DFT results

fluorinated ZnO(10-10) in the wurtzite structure, 11.9×10¹⁴ F/cm², reaction Zn* + F* + SiI4(g) → ZnI* + SiFI3(g) at a top Zn atom (originally bonded to 4 F and 1 O), 1.34 nm² surface cell by r²SCAN+rVV10 (remark: not checked against measurements; the surface is metastable, as it has a lower form) -> reaction energy for uptake of the ligand -1.46 eV
monoclinic HfO2 (space group P21/c, #14), O interstitial adjacent to Sn replacing Hf (O_i–Sn_Hf), q = +2 by r²SCAN -> atoms-in-molecules (AIM) charge of one oxygen atom 3.6 Å from the defect's center -1.33 e, atoms-in-molecules (AIM) charge of one oxygen atom 3.8 Å from the defect's center -1.35 e, atoms-in-molecules (AIM) charge of one oxygen atom 4.6 Å from the defect's center -1.33 e
Ta((CH3)3CN)(N(CH3)2)3 adsorbed on Al-terminated Al3Ta(110) by rev-vdW-DF2 (remark: this method missed its lab check on binding energies) -> harmonic ΔG_ads at 200 °C, 10 Pa -0.65 eV, harmonic ΔG_ads at 300 °C, 10 Pa -0.27 eV, harmonic ΔG_ads at 400 °C, 10 Pa 0.12 eV
a-Ga2O3, Ga atom (neighbours O at 1.85, 1.92, 1.96, 2.04, 2.09 and 2.10 Å; nearest metal Ga at 2.82 Å; 3.77 Å from the defect) at an O vacancy (charge +2; the missing O was bonded to 3 Ga; nearest metals Ga at 1.9 Å, Ga at 2.1 Å, Ga at 2.3 Å, Ga at 3.0 Å and Ga at 3.1 Å) by HSE06 ΔSCF on r²SCAN geometries (remark: not checked against measurements; a learned potential made the glass; includes a lasting rearrangement of the glass; without the cell's charged background, about 0.2 eV higher per unit of positive charge) -> ΔEB(Ga 2p) with respect to the pristine-film Ga average -0.87 eV
low-density a-InGaZnO4 model with ρ = 4.75 g·cm⁻³, O atom (bonded to 2 Ga and 1 Zn; 2.81 Å from the defect) at an O vacancy holding one H (charge -1; as H on metal; the missing O was bonded to 1 Ga and 2 Zn; nearest metals Ga at 1.8 Å, Zn at 2.3 Å, Zn at 2.7 Å, In at 3.1 Å and Ga at 3.8 Å) by HSE06 on r²SCAN geometries (remark: such values missed their lab check; a learned potential made the glass; metals trap two of the electrons, and in HSE06 such forms are almost never as stable as charge +1) -> ¹⁷O quadrupole coupling C_Q (eQV_zz/h) 5.56 MHz
clean (110) surface of RuAl, surface Ru atom (bonded to 6 Al and 4 Ru, and to Cl of the adsorbate; level with the adsorbate-free surface's top heavy atom; one of 2 alike) beside reacted NbCl5 (split into Cl3Nb (on Al and Ru) and 2 × Cl (on Al and Ru)), coverage 1.00 × 10¹⁴ cm⁻² by r²SCAN ΔSCF on r²SCAN+rVV10 geometries (remark: its lab check passed, but had no case like this; its calibration, in a metal, may not carry over; other products may be lower) -> Ru 3d5/2 BE (vs. EF, one-point calibration to experiment) 278.66 eV
dissociative electron ionisation of an isolated C3F6 molecule giving neutral CF3CCF2, F⁺ and 2 outgoing electrons, parent molecule: hexafluoropropene by ωB97M-V//ωB97X-D3(BJ) -> thermochemical threshold Eth(0 K) 22.60 eV
bare amorphous Al2O3, reaction AlCl3(py)* + 3 H* (on O) → Al vacancy holding 3 H + AlCl3(py)(g) (py = pyridine) at a top Al atom (originally bonded to 3 O), 1.11 nm² cell by rev-vdW-DF2//r²SCAN+rVV10 (remark: not checked against measurements; one patch of a glass that a learned potential made) -> desorption energy (E_des) of the etch product 2.20 eV
CH3CHC(O)CHCHC + O → CH2CHC(O)CHCHC + OH reaction with all species adsorbed on Rh(211) by harmonic transition-state theory on rev-vdW-DF2 (remark: this method missed its lab check on barriers) -> log10 of the site-normalized forward rate constant in s⁻¹ at unit coverages, 200 °C 0.3, log10 of the site-normalized forward rate constant in s⁻¹ at unit coverages, 300 °C 2.4, log10 of the site-normalized forward rate constant in s⁻¹ at unit coverages, 400 °C 3.8, log10(k_rev/s⁻¹) at 300 °C, per site at unit coverages -1.4
amorphous SiO2 with 4.1×10¹⁴ OH/cm², reaction O-H* + Ru(EtCp)2 → O-Ru(EtCp)* + EtCpH (Ru(EtCp)2 = bis(ethylcyclopentadienyl)ruthenium) at a full inhibitor layer of 1,3-dimethylimidazol-2-ylidene (bound by IMe + H* → C5H9N2*; 0.7 per nm²), in-plane cell area 1.45 nm², pressure of the gas 10 Pa by transition-state theory on r²SCAN+rVV10 (remark: not checked against measurements; one patch of a glass that a learned potential made; the slab has a lower form; with estimated vibrations) -> activation energy for reaction out of the adsorbed state from the Arrhenius equation at 250 °C 2.11 eV, log10(A / s⁻¹) for the reaction from the adsorbed state at 250 °C 11.1, lg(k/s⁻¹) for the reaction starting from the adsorbed state, 250 °C -9.3, log kb (base 10, backward reaction, s⁻¹) at 250 °C 4.4, Ea,des of the gaseous product at 250 °C (Arrhenius) 1.78 eV, lg(A/s⁻¹), desorption of the gaseous product, T = 250 °C 17.7
GaN (space group P63mc, #186), Mn_Ga at the (0001) I1 stacking fault, q = -1 by HSE06 on r²SCAN geometries (remark: not checked against measurements) -> dopant segregation energy at the site closest to the fault plane, taken from the side of the polar fault with the lower dopant energy, negative values meaning segregation is favored 0.062 eV, dopant segregation energy at the most favorable site near the fault, taken from the side of the polar fault with the lower dopant energy, negative values meaning segregation is favored 0.007 eV
YPb3 (space group Pm-3m), r2SCAN structure by HSE06 + Boltzmann transport with a constant relaxation time (remark: the same calculation in r2SCAN missed its lab check on Hall coefficients for a constant mean free path) -> normal Hall coefficient at 295 K (low field, negative for n-type conduction) 0.666 ×10⁻¹⁰ m³/C